First-principles data

PbSr3Cl8 [I4/mmm, No. 139] | r2SCAN+rVV10 | hole mass (in the ab plane): 1.3 m_e | hole mass (along c): 5.9 m_e
Cu4ZrSc2Ge4 [Immm, No. 71] | r2SCAN | electrons per atom (filled shells, Sc 3d): 1.9 | band centre from the Fermi level (filled shells, Sc 3d): -2.48 eV | electrons per atom (filled shells, Zr 4d): 3.1 | band centre from the Fermi level (filled shells, Zr 4d): -2.57 eV | electrons per atom (filled shells, Cu 3d): 9.7 | band centre from the Fermi level (filled shells, Cu 3d): -3.87 eV
CuPdScY [F-43m, No. 216] | r2SCAN | colour CIELAB (L*): 76 | colour CIELAB (a*): -1 | colour CIELAB (b*): 26 | colour CIELAB (C*): 26
Rb6PuI8 [R-3] | r2SCAN+U | mean Bader basin volume (Rb): 30.5 Å³ | mean Bader basin volume (Pu): 26.6 Å³ | mean Bader basin volume (I): 58.2 Å³
Th5PSe4 [I4/mmm, No. 139] | r2SCAN+rVV10 | permittivity at 633 nm (ε1): -7.9 | permittivity at 633 nm (ε2): 5.2
AlAsS4 [I-4] | r2SCAN+rVV10 | electron mass (in the ab plane): 0.82 m_e | electron mass (along c): 0.54 m_e
Pt5GeAs [P4/mmm, No. 123] | r2SCAN | interband ε2 (0.5 eV): 24 | interband ε2 (0.75 eV): 25 | interband ε2 (1 eV): 28 | interband ε2 (1.25 eV): 23 | interband ε2 (1.5 eV): 35 | interband ε2 (2 eV): 41
Zn3AgLa2Ge4 [P-4m2, No. 115] | r2SCAN | nearest neighbours (Zn–Ge): 2.43 Å | nearest neighbours (Ag–Ge): 2.64 Å | nearest neighbours (La–Ge): 3.33 Å
YScIr [P-62m] | r2SCAN | unscreened plasma energy of free electrons: 2.59 eV | least unscreened plasma energy over polarisations: 2.47 eV | lowest plasmon: 12.61 eV | sunlight absorbed by an opaque piece: 49 % | daylight through a 10 nm film: 29 % | width of hyperbolic range: 0.00 eV
In12YCa3 [P4/mmm, No. 123] | r2SCAN | mean Bader basin volume (Ca): 14.4 Å³ | mean Bader basin volume (Y): 17.6 Å³ | mean Bader basin volume (In): 28.7 Å³
Sc3Zr3RuTe2 [P-62m] | r2SCAN | quadrupole coupling size (Zr): 21.2 MHz | highest NQR line (Zr): 5.76 MHz | field gradient Vzz (Ru): 5.19 ×10²¹ V/m² | field gradient's asymmetry (Ru): 0.00 | quadrupole coupling size (Ru): 57.8 MHz | highest NQR line (Ru): 17.3 MHz
Hg3MgS4 [P-43m, No. 215] | r2SCAN+rVV10 | mean Bader charge (Mg): 1.67 e | mean Bader charge (Hg): 0.59 e | mean Bader charge (S): -0.86 e
Tl2NiCl5 [P4/mmm] | r2SCAN+U+rVV10 shifted to the HSE06 gap | refractive index at long wavelengths: 2.23 | electronic permittivity: 4.99 | refractive index at 589 nm: 2.21 | birefringence at long wavelengths: 0.254 | birefringence at 589 nm: 0.570 | onset of direct absorption at 1 per μm: 1.55 eV
Cr4CuS8 [F-43m, No. 216] | r2SCAN (remark: metallic, and in good metals electrons carry most of the heat) | bulk over shear modulus: 1.93 | longitudinal sound speed: 5.56 km/s | transverse sound speed: 3.08 km/s | mean sound speed: 3.43 km/s | Debye temperature: 393 K | minimum lattice thermal conductivity: 0.96 W/(m K)
GaIr3La2 [R-3m, No. 166] | r2SCAN | states at the Fermi level per eV per atom of its element (La 5d): 0.33 | states at the Fermi level per eV per atom of its element (La 4f): 0.061 | states at the Fermi level per eV per atom of its element (Ir 5d): 0.31 | states at the Fermi level per eV per atom of its element (Ga 4s): 0.020 | states at the Fermi level per eV per atom of its element (Ga 4p): 0.23
Fe3Sn4 [C2/m] | r2SCAN | volume: 19 Å³ per atom
Tl2Hg2ZrCl6 [C2/m] | r2SCAN+rVV10 | nearest neighbours (Zr–Cl): 2.47 Å | nearest neighbours (Tl–Cl): 3.06 Å | nearest neighbours (Hg–Cl): 3.44 Å
Li4CuNi3O8 [C2/m] | HSE06 | sizes of the largest moments within atomic spheres (Ni): 0.90 μB | sizes of the largest moments within atomic spheres (O): 0.12 μB
Pt4TiCa2Ge3 [P-4m2, No. 115] | r2SCAN | electrons per atom (filled shells, Ti 3d): 2.9 | band centre from the Fermi level (filled shells, Ti 3d): -2.27 eV | electrons per atom (filled shells, Pt 5d): 9.0 | band centre from the Fermi level (filled shells, Pt 5d): -4.07 eV | electrons per atom (filled shells, Ge 4s): 1.5 | band centre from the Fermi level (filled shells, Ge 4s): -9.36 eV
In5P3Te3 [Pmm2, No. 25] | r2SCAN+rVV10 | energy of formation: -0.4 eV per atom
AuPd4Mo [Pmmm, No. 47] | r2SCAN | mean Bader basin volume (Mo): 13.6 Å³ | mean Bader basin volume (Pd): 15.2 Å³ | mean Bader basin volume (Au): 17.4 Å³
ZnNi9Mo2 [P4/mmm, No. 123] | r2SCAN | states at the Fermi level per eV per atom of its element (Mo 4d): 2.17 | states at the Fermi level per eV per atom of its element (Ni 3d): 0.68 | states at the Fermi level per eV per atom of its element (Zn 3d): 0.005
Ta5GaGe2 [I4/mcm] | r2SCAN | resistivity times mean free path along worst axis: 20.9 ×10⁻¹⁶ Ω m²
Na2Pb2InBr7 [Imm2] | r2SCAN+rVV10 | electrons per atom (filled shells, Pb 6s): 2.0 | band centre from the valence band top (filled shells, Pb 6s): -6.90 eV | electrons per atom (filled shells, Pb 6p): 1.4 | electrons per atom (filled shells, In 5s): 2.0 | band centre from the valence band top (filled shells, In 5s): -2.70 eV | electrons per atom (filled shells, In 5p): 0.7